{"compound": "tetragonal CuIn", "space_group": "P4/mmm", "system": "lattice parameters set to AgIn values", "method": "PBE", "N(E) within ~0.2 eV of EF [states/eV per atom]": 0.404, "Fermi velocity averaged over the Fermi surface [10⁵ m/s]": 11.08}
{"compound": "orthorhombic W2In2PC", "space_group": "Amm2", "method": "PBE", "N(E) within ~0.2 eV of EF [states/eV per atom]": 0.523}